DFT results

Calculations on the (110) surface of MoFePtNi (space group P4mm) (3.8 Å film) with PBE yield a net moment of 0.95 μB/atom.